Simulation summary

HfO2 (Pca21), interstitial H, charge -1, C1 symmetry | PBEsol at r2SCAN's lattice | average distance between the defect H and its 2 neighbouring Hf atoms in a supercell of 96 lattice sites sampled at a single k-point: 1.982 Å